W-Pb compound WPb2 in P6_222, no. 180 | optB86b-vdW | N(E) within ~0.2 eV of E_F 0.680 states/eV per atom
paraelectric SbSI in Pnma, Se substituting for I, 1 in 8 | rev-vdW-DF2 | ΔE_sub 1.68 eV
3R-MoSSe, freestanding sheet, layer number N = 1 | r2SCAN+D3(BJ) | mean distance to the closest neighbouring atom 2.447 Å | thickness t measured between outermost atomic centres 3.212 Å | lattice constant a 3.237 Å
rutile vanadium dioxide(001) surface, slab thickness = 5.7 Å | DFT (PBE) | N(E) within ~0.2 eV of E_F 0.494 states/eV per atom | DOS spin polarization near E_F 99.20 % | maximum atom-resolved spin moment 1.120 Bohr magnetons
Mn2ZnAl in P4/mmm | DFT (PBEsol) (remark: without LO-TO splitting) | maximum zone-center phonon frequency (no LO-TO splitting) 323 cm⁻¹
D019 MgCd3, Li incorporated on the Cd sublattice (Li_{Cd}), 1 out of 18 | DFT (PBEsol) | lattice constant a 6.191 Å | c-axis length 4.910 Å | mean dopant–neighbour distance over the 12 closest atoms 3.031 Å | relative variation of the volume per atom -1.349 %
scandium aluminum nitride Sc3AlN4 in C2/m, no. 12, (010) face, slab thickness = 6.2 Å | DFT (PBEsol) | surface energy σ 2.64 J m-2
cadmium gallium oxide Cd3Ga2O6 in Cm, no. 8, neutral interstitial Cu (Cu_{i}), supercell size: 33 atoms, reference: pure elements | DFT-LDA | formation enthalpy 0.51 eV